Relaxed structures from a DFT study of atomic H adsorbed on Si-terminated tetragonal WSi2(112) precovered with 16.9 F per nm²

They can include metastable forms and reference structures, such as a clean host or a free molecule. Learned potentials proposed many of the starting structures, and made any amorphous part.

A slab (F21HSi60W24), relaxed in rev-vdW-DF2 with the first 48 atoms held:
106
Lattice="12.8777 0 0 -3.2607 9.6582 0 0 0 25" pbc="T T F"
Si 3.079 3.092 6
Si 9.518 3.092 6
Si -0.154 6.311 6
Si 6.285 6.311 6
Si 3.051 9.531 6
Si 9.49 9.531 6
Si 5.51 2.3 6.67
Si 11.949 2.3 6.67
Si 2.276 5.519 6.67
Si 8.715 5.519 6.67
Si -0.957 8.739 6.67
Si 5.482 8.739 6.67
W 1.479 1.485 7.322
W 7.918 1.485 7.322
W 4.685 4.705 7.322
W 11.124 4.705 7.322
W 1.451 7.924 7.322
W 7.89 7.924 7.322
Si 3.887 0.671 7.973
Si 10.326 0.671 7.973
Si 0.654 3.89 7.973
Si 7.093 3.89 7.973
Si 3.86 7.109 7.973
Si 10.299 7.109 7.973
Si 3.085 3.098 8.643
Si 9.524 3.098 8.643
Si -0.148 6.317 8.643
Si 6.29 6.317 8.643
Si 3.057 9.537 8.643
Si 9.496 9.537 8.643
W 5.493 2.283 9.294
W 11.932 2.283 9.294
W 2.26 5.503 9.294
W 8.699 5.503 9.294
W -0.973 8.722 9.294
W 5.465 8.722 9.294
Si 1.462 1.468 9.946
Si 7.901 1.468 9.946
Si 4.668 4.688 9.946
Si 11.107 4.688 9.946
Si 1.435 7.907 9.946
Si 7.874 7.907 9.946
Si 3.893 0.676 10.616
Si 10.332 0.676 10.616
Si 0.66 3.896 10.616
Si 7.099 3.896 10.616
Si 3.866 7.115 10.616
Si 10.304 7.115 10.616
W 3.067 3.067 11.244
W 9.5 3.081 11.228
W -0.161 6.289 11.234
W 6.27 6.303 11.245
W 3.025 9.525 11.233
W 9.49 9.524 11.292
Si -0.974 8.655 11.945
Si 11.862 2.301 12.05
Si 8.72 5.431 12.046
Si 5.392 8.733 12.022
Si 5.455 2.271 12.078
Si 2.244 5.438 12.051
Si 1.456 1.49 12.452
Si 7.91 1.502 12.491
Si 4.716 4.735 12.55
Si 11.154 4.709 12.514
Si 1.465 7.911 12.463
Si 7.85 7.843 12.574
W 3.819 7.125 13.123
W 10.328 0.669 13.206
W 10.341 7.126 13.194
W 3.861 0.64 13.251
W 0.714 3.888 13.273
W 7.134 3.948 13.261
Si 6.161 6.39 13.822
Si 9.28 9.283 13.874
H 4.019 8.435 14.342
Si -0.659 5.799 14.388
Si 2.418 8.93 14.428
Si 2.414 2.248 14.459
Si 8.849 2.44 14.454
Si -0.811 8.576 14.613
F 3.027 6.263 15.021
F 0.392 7.087 14.977
Si 6.627 8.601 15.009
Si 5.101 1.704 15.088
Si 11.322 1.912 15.084
F -0.24 2.939 15.09
F 5.936 3.147 15.068
F 10.303 3.396 15.073
Si 2.153 4.841 15.114
F 9.213 6.278 15.082
F 0.263 0.451 15.192
F 6.58 0.761 15.153
F 3.575 3.99 15.363
Si 8.013 5.158 15.436
F -1.15 5.395 15.868
F 2.176 8.452 15.944
F 8.47 1.993 15.956
F 2.05 2.053 16.012
F 7.876 8.356 16.021
F 5.413 8.652 16.065
F -1.035 8.726 16.19
F 6.831 5.876 16.291
F 11.225 1.581 16.628
F 4.723 1.666 16.625
F 1.577 4.956 16.587
F 8.72 4.452 16.678

A slab (F21HSi60W24), relaxed in rev-vdW-DF2 with the first 48 atoms held:
106
Lattice="12.8777 0 0 -3.2607 9.6582 0 0 0 25" pbc="T T F"
Si 3.079 3.092 6
Si 9.518 3.092 6
Si -0.154 6.311 6
Si 6.285 6.311 6
Si 3.051 9.531 6
Si 9.49 9.531 6
Si 5.51 2.3 6.67
Si 11.949 2.3 6.67
Si 2.276 5.519 6.67
Si 8.715 5.519 6.67
Si -0.957 8.739 6.67
Si 5.482 8.739 6.67
W 1.479 1.485 7.322
W 7.918 1.485 7.322
W 4.685 4.705 7.322
W 11.124 4.705 7.322
W 1.451 7.924 7.322
W 7.89 7.924 7.322
Si 3.887 0.671 7.973
Si 10.326 0.671 7.973
Si 0.654 3.89 7.973
Si 7.093 3.89 7.973
Si 3.86 7.109 7.973
Si 10.299 7.109 7.973
Si 3.085 3.098 8.643
Si 9.524 3.098 8.643
Si -0.148 6.317 8.643
Si 6.29 6.317 8.643
Si 3.057 9.537 8.643
Si 9.496 9.537 8.643
W 5.493 2.283 9.294
W 11.932 2.283 9.294
W 2.26 5.503 9.294
W 8.699 5.503 9.294
W -0.973 8.722 9.294
W 5.465 8.722 9.294
Si 1.462 1.468 9.946
Si 7.901 1.468 9.946
Si 4.668 4.688 9.946
Si 11.107 4.688 9.946
Si 1.435 7.907 9.946
Si 7.874 7.907 9.946
Si 3.893 0.676 10.616
Si 10.332 0.676 10.616
Si 0.66 3.896 10.616
Si 7.099 3.896 10.616
Si 3.866 7.115 10.616
Si 10.304 7.115 10.616
W 9.505 3.073 11.236
W -0.161 6.293 11.242
W 6.262 6.306 11.239
W 3.029 9.525 11.237
W 9.474 9.512 11.233
W 3.067 3.074 11.25
Si 5.406 8.741 11.937
Si 8.724 5.424 12.048
Si -1.032 8.672 11.963
Si 5.452 2.261 12.08
Si 11.883 2.252 12.06
Si 2.253 5.45 12.06
Si 1.442 1.488 12.442
Si 7.914 1.495 12.479
Si 4.704 4.727 12.544
Si 11.16 4.704 12.512
Si 1.454 7.917 12.451
Si 7.9 7.885 12.533
W 10.309 0.642 13.214
W 10.317 7.124 13.215
W 3.847 7.178 13.152
W 3.839 0.645 13.252
W 0.72 3.893 13.27
W 7.142 3.921 13.267
Si 6.201 6.264 13.766
Si -0.642 5.815 14.375
H 4.076 8.46 14.385
Si 2.35 8.932 14.433
Si 9.009 9 14.423
Si 2.396 2.254 14.457
Si 8.849 2.392 14.467
Si 6.066 8.47 14.621
Si -0.877 8.593 14.614
F 3.045 6.283 15.031
F 0.396 7.09 14.972
F 0.378 0.533 15.074
F 6.559 0.744 15.135
Si 5.076 1.704 15.085
Si 11.318 1.911 15.069
F -0.254 2.954 15.067
F 5.936 3.132 15.073
F 10.286 3.378 15.102
Si 2.166 4.855 15.106
F 9.292 6.123 15.078
F 3.595 4.014 15.341
Si 8.026 5.105 15.456
F 8.468 8.414 15.848
F -1.131 5.387 15.851
F 8.466 1.927 15.962
F 2.066 2.098 16.023
F 2.172 8.455 15.959
F 5.652 8.492 16.166
F -1.043 8.735 16.201
F 6.923 5.977 16.262
F 11.273 1.558 16.61
F 4.716 1.659 16.626
F 1.596 4.966 16.582
F 8.638 4.361 16.723

A slab (F21HSi60W24), relaxed in rev-vdW-DF2 with the first 48 atoms held:
106
Lattice="12.8777 0 0 -3.2607 9.6582 0 0 0 25" pbc="T T F"
Si 3.079 3.092 6
Si 9.518 3.092 6
Si -0.154 6.311 6
Si 6.285 6.311 6
Si 3.051 9.531 6
Si 9.49 9.531 6
Si 5.51 2.3 6.67
Si 11.949 2.3 6.67
Si 2.276 5.519 6.67
Si 8.715 5.519 6.67
Si -0.957 8.739 6.67
Si 5.482 8.739 6.67
W 1.479 1.485 7.322
W 7.918 1.485 7.322
W 4.685 4.705 7.322
W 11.124 4.705 7.322
W 1.451 7.924 7.322
W 7.89 7.924 7.322
Si 3.887 0.671 7.973
Si 10.326 0.671 7.973
Si 0.654 3.89 7.973
Si 7.093 3.89 7.973
Si 3.86 7.109 7.973
Si 10.299 7.109 7.973
Si 3.085 3.098 8.643
Si 9.524 3.098 8.643
Si -0.148 6.317 8.643
Si 6.29 6.317 8.643
Si 3.057 9.537 8.643
Si 9.496 9.537 8.643
W 5.493 2.283 9.294
W 11.932 2.283 9.294
W 2.26 5.503 9.294
W 8.699 5.503 9.294
W -0.973 8.722 9.294
W 5.465 8.722 9.294
Si 1.462 1.468 9.946
Si 7.901 1.468 9.946
Si 4.668 4.688 9.946
Si 11.107 4.688 9.946
Si 1.435 7.907 9.946
Si 7.874 7.907 9.946
Si 3.893 0.676 10.616
Si 10.332 0.676 10.616
Si 0.66 3.896 10.616
Si 7.099 3.896 10.616
Si 3.866 7.115 10.616
Si 10.304 7.115 10.616
W 3.058 3.086 11.236
W 9.512 3.079 11.242
W 6.268 6.292 11.239
W 3.033 9.514 11.236
W 9.478 9.53 11.247
W -0.167 6.288 11.254
Si 5.454 2.239 11.962
Si 11.905 2.267 11.958
Si 2.204 5.466 11.967
Si 8.644 5.46 12.059
Si -0.994 8.685 12.062
Si 5.427 8.665 12.054
Si 4.69 4.708 12.448
Si 1.518 1.49 12.491
Si 7.927 1.481 12.458
Si 11.095 4.729 12.493
Si 1.458 7.937 12.513
Si 7.892 7.936 12.492
W 3.919 0.72 13.21
W 10.343 0.727 13.185
W 10.304 7.146 13.25
W 0.642 3.887 13.284
W 7.056 3.858 13.252
W 3.836 7.076 13.252
Si 8.974 9.076 14.321
Si 8.963 2.462 14.41
Si 2.601 2.598 14.408
Si 2.524 8.972 14.436
Si 5.621 5.522 14.516
Si -0.704 5.612 14.457
Si 5.641 2.136 14.6
Si 12.02 2.111 14.57
Si 2.384 5.458 14.6
F 6.829 0.667 14.978
F 0.376 0.808 14.99
H 0.503 3.441 14.962
F 3.499 4.004 15.019
F 9.166 6.293 15.031
F 6.085 9.422 14.984
Si 8.32 4.858 15.096
Si 5.166 8.033 15.08
Si -1.24 8.125 15.086
F -0.357 9.526 15.052
F 9.833 3.979 15.168
F 6.623 7.074 15.195
F 0.204 7.176 15.193
F 8.517 8.716 15.829
F 8.657 2.026 15.937
F 2.274 2.16 15.928
F 2.049 8.686 15.949
F -1.115 5.296 15.986
F 11.673 2.38 16.111
F 5.279 5.243 16.067
F 5.356 2.346 16.163
F 2.041 5.66 16.153
F 7.949 4.865 16.634
F -1.707 8.13 16.597
F 4.765 8.114 16.609

A slab (F21HSi60W24), relaxed in rev-vdW-DF2 with the first 48 atoms held:
106
Lattice="12.8777 0 0 -3.2607 9.6582 0 0 0 25" pbc="T T F"
Si 3.079 3.092 6
Si 9.518 3.092 6
Si -0.154 6.311 6
Si 6.285 6.311 6
Si 3.051 9.531 6
Si 9.49 9.531 6
Si 5.51 2.3 6.67
Si 11.949 2.3 6.67
Si 2.276 5.519 6.67
Si 8.715 5.519 6.67
Si -0.957 8.739 6.67
Si 5.482 8.739 6.67
W 1.479 1.485 7.322
W 7.918 1.485 7.322
W 4.685 4.705 7.322
W 11.124 4.705 7.322
W 1.451 7.924 7.322
W 7.89 7.924 7.322
Si 3.887 0.671 7.973
Si 10.326 0.671 7.973
Si 0.654 3.89 7.973
Si 7.093 3.89 7.973
Si 3.86 7.109 7.973
Si 10.299 7.109 7.973
Si 3.085 3.098 8.643
Si 9.524 3.098 8.643
Si -0.148 6.317 8.643
Si 6.29 6.317 8.643
Si 3.057 9.537 8.643
Si 9.496 9.537 8.643
W 5.493 2.283 9.294
W 11.932 2.283 9.294
W 2.26 5.503 9.294
W 8.699 5.503 9.294
W -0.973 8.722 9.294
W 5.465 8.722 9.294
Si 1.462 1.468 9.946
Si 7.901 1.468 9.946
Si 4.668 4.688 9.946
Si 11.107 4.688 9.946
Si 1.435 7.907 9.946
Si 7.874 7.907 9.946
Si 3.893 0.676 10.616
Si 10.332 0.676 10.616
Si 0.66 3.896 10.616
Si 7.099 3.896 10.616
Si 3.866 7.115 10.616
Si 10.304 7.115 10.616
W 9.503 3.076 11.234
W 6.265 6.301 11.218
W 3.03 9.526 11.243
W 9.472 9.508 11.246
W 3.07 3.074 11.259
W -0.165 6.295 11.26
Si 5.412 8.746 11.901
Si 8.71 5.431 12.028
Si 2.256 5.463 12.047
Si -1.036 8.663 12.003
Si 11.886 2.24 12.055
Si 5.465 2.278 12.061
Si 1.448 1.474 12.45
Si 7.907 1.507 12.472
Si 11.133 4.683 12.491
Si 1.46 7.914 12.464
Si 4.714 4.738 12.551
Si 7.864 7.876 12.574
W 3.873 7.192 13.145
W 10.28 0.661 13.222
W 10.286 7.083 13.227
W 3.882 0.66 13.261
W 0.725 3.904 13.261
W 7.145 3.925 13.261
Si 6.219 6.281 13.74
Si -0.66 5.766 14.323
Si 2.444 2.321 14.406
Si 2.587 8.962 14.355
Si 8.844 2.417 14.47
Si 5.706 8.576 14.513
Si 8.856 9.013 14.471
H -1.963 8.01 14.654
Si -0.487 8.793 14.858
F 0.421 0.408 14.997
F -0.231 2.917 15.049
F 3.035 6.305 15.024
F 0.311 7.204 15.012
Si 5.118 1.705 15.092
Si 11.293 1.94 15.066
F 5.93 3.16 15.085
F 10.309 3.411 15.133
Si 2.16 4.883 15.092
F 9.291 6.111 15.079
F 6.634 0.806 15.157
F 3.585 4.03 15.342
Si 7.99 5.129 15.439
F -1.107 5.415 15.836
F 8.446 8.403 15.907
F 2.226 8.518 15.883
F 8.506 1.977 15.986
F 2.07 2.101 15.96
F 5.477 8.55 16.1
F 6.889 6.049 16.2
F -0.754 8.963 16.414
F 4.738 1.648 16.628
F 11.3 1.552 16.602
F 1.58 4.993 16.564
F 8.562 4.4 16.734

A slab (F21HSi60W24), relaxed in rev-vdW-DF2 with the first 48 atoms held:
106
Lattice="12.8777 0 0 -3.2607 9.6582 0 0 0 25" pbc="T T F"
Si 3.079 3.092 6
Si 9.518 3.092 6
Si -0.154 6.311 6
Si 6.285 6.311 6
Si 3.051 9.531 6
Si 9.49 9.531 6
Si 5.51 2.3 6.67
Si 11.949 2.3 6.67
Si 2.276 5.519 6.67
Si 8.715 5.519 6.67
Si -0.957 8.739 6.67
Si 5.482 8.739 6.67
W 1.479 1.485 7.322
W 7.918 1.485 7.322
W 4.685 4.705 7.322
W 11.124 4.705 7.322
W 1.451 7.924 7.322
W 7.89 7.924 7.322
Si 3.887 0.671 7.973
Si 10.326 0.671 7.973
Si 0.654 3.89 7.973
Si 7.093 3.89 7.973
Si 3.86 7.109 7.973
Si 10.299 7.109 7.973
Si 3.085 3.098 8.643
Si 9.524 3.098 8.643
Si -0.148 6.317 8.643
Si 6.29 6.317 8.643
Si 3.057 9.537 8.643
Si 9.496 9.537 8.643
W 5.493 2.283 9.294
W 11.932 2.283 9.294
W 2.26 5.503 9.294
W 8.699 5.503 9.294
W -0.973 8.722 9.294
W 5.465 8.722 9.294
Si 1.462 1.468 9.946
Si 7.901 1.468 9.946
Si 4.668 4.688 9.946
Si 11.107 4.688 9.946
Si 1.435 7.907 9.946
Si 7.874 7.907 9.946
Si 3.893 0.676 10.616
Si 10.332 0.676 10.616
Si 0.66 3.896 10.616
Si 7.099 3.896 10.616
Si 3.866 7.115 10.616
Si 10.304 7.115 10.616
W 3.058 3.073 11.249
W 9.506 3.073 11.226
W -0.166 6.297 11.238
W 3.031 9.525 11.234
W 9.48 9.513 11.227
W 6.267 6.307 11.254
Si 5.414 8.744 11.913
Si -1.026 8.674 11.964
Si 5.461 2.245 12.075
Si 11.877 2.248 12.062
Si 8.714 5.423 12.062
Si 2.238 5.463 12.063
Si 1.439 1.482 12.454
Si 7.926 1.517 12.51
Si 4.669 4.688 12.508
Si 11.153 4.71 12.514
Si 1.456 7.923 12.463
Si 7.904 7.915 12.473
W 3.854 0.64 13.245
W 10.302 0.626 13.22
W 10.307 7.139 13.223
W 3.876 7.193 13.161
W 0.7 3.908 13.27
W 7.107 3.919 13.257
Si 6.094 6.175 13.781
Si 2.426 2.287 14.434
Si -0.663 5.825 14.395
H 7.022 7.271 14.381
Si 2.502 8.925 14.406
Si 8.974 2.48 14.461
Si 5.569 8.662 14.535
Si 8.905 8.884 14.455
Si -0.838 8.59 14.603
F 10.158 3.605 14.853
F 3.022 6.284 15.035
F 0.361 7.143 15.015
Si 5.096 1.67 15.091
Si 11.524 1.672 15.095
F -0.333 2.997 15.052
F 5.917 3.125 15.055
Si 2.139 4.867 15.105
F 9.243 6.13 15.078
F 6.613 0.789 15.169
F 0.129 0.643 15.255
F 3.563 3.999 15.327
Si 8.017 5.064 15.473
F 8.543 1.998 15.936
F -1.15 5.415 15.872
F 8.427 8.366 15.916
F 2.208 8.493 15.938
F 2.038 2.086 15.985
F 5.438 8.57 16.127
F 6.846 5.897 16.238
F -1.132 8.814 16.164
F 4.711 1.649 16.626
F 11.166 1.678 16.635
F 1.575 4.963 16.583
F 8.642 4.387 16.768

A slab (F21Si60W24), relaxed in rev-vdW-DF2 with the first 48 atoms held:
105
Lattice="12.8777 0 0 -3.2607 9.6582 0 0 0 25" pbc="T T F"
Si 3.079 3.092 6
Si 9.518 3.092 6
Si -0.154 6.311 6
Si 6.285 6.311 6
Si 3.051 9.531 6
Si 9.49 9.531 6
Si 5.51 2.3 6.67
Si 11.949 2.3 6.67
Si 2.276 5.519 6.67
Si 8.715 5.519 6.67
Si -0.957 8.739 6.67
Si 5.482 8.739 6.67
W 1.479 1.485 7.322
W 7.918 1.485 7.322
W 4.685 4.705 7.322
W 11.124 4.705 7.322
W 1.451 7.924 7.322
W 7.89 7.924 7.322
Si 3.887 0.671 7.973
Si 10.326 0.671 7.973
Si 0.654 3.89 7.973
Si 7.093 3.89 7.973
Si 3.86 7.109 7.973
Si 10.299 7.109 7.973
Si 3.085 3.098 8.643
Si 9.524 3.098 8.643
Si -0.148 6.317 8.643
Si 6.29 6.317 8.643
Si 3.057 9.537 8.643
Si 9.496 9.537 8.643
W 5.493 2.283 9.294
W 11.932 2.283 9.294
W 2.26 5.503 9.294
W 8.699 5.503 9.294
W -0.973 8.722 9.294
W 5.465 8.722 9.294
Si 1.462 1.468 9.946
Si 7.901 1.468 9.946
Si 4.668 4.688 9.946
Si 11.107 4.688 9.946
Si 1.435 7.907 9.946
Si 7.874 7.907 9.946
Si 3.893 0.676 10.616
Si 10.332 0.676 10.616
Si 0.66 3.896 10.616
Si 7.099 3.896 10.616
Si 3.866 7.115 10.616
Si 10.304 7.115 10.616
W 3.071 3.082 11.22
W 9.505 3.083 11.231
W -0.171 6.304 11.235
W 6.27 6.296 11.234
W 3.036 9.518 11.232
W 9.482 9.523 11.232
Si 5.449 2.239 11.973
Si 11.905 2.266 11.952
Si 2.208 5.474 11.97
Si 8.647 5.46 12.065
Si -0.999 8.684 12.074
Si 5.436 8.67 12.066
Si 4.692 4.713 12.447
Si 1.516 1.5 12.477
Si 7.935 1.486 12.464
Si 11.111 4.737 12.487
Si 1.459 7.947 12.512
Si 7.909 7.945 12.497
W 3.901 0.726 13.218
W 10.36 0.734 13.188
W 0.645 3.881 13.191
W 3.835 7.075 13.249
W 7.057 3.857 13.253
W 10.302 7.135 13.251
Si 8.99 9.094 14.348
Si 8.983 2.457 14.424
Si 2.519 8.97 14.443
Si 2.505 2.608 14.452
Si -0.677 5.523 14.495
Si 5.618 5.52 14.522
Si 5.62 2.138 14.607
Si 12.116 2.201 14.582
Si 2.36 5.403 14.591
F 0.413 0.737 14.994
F 6.827 0.661 14.968
F 3.503 3.982 15.02
F 9.166 6.284 15.03
F 6.092 9.417 14.983
Si 8.319 4.849 15.103
Si 5.163 8.034 15.079
Si -1.226 8.09 15.089
F -0.359 9.508 15.054
F 9.839 3.974 15.187
F 6.621 7.063 15.185
F 0.216 7.153 15.183
F 8.503 8.697 15.836
F 8.659 2.017 15.945
F 2.212 2.176 15.976
F -1.094 5.272 16.03
F 2.044 8.686 15.955
F 11.786 2.402 16.136
F 5.273 5.239 16.071
F 2.039 5.636 16.145
F 5.36 2.342 16.174
F 7.944 4.862 16.639
F -1.694 8.094 16.601
F 4.768 8.111 16.61
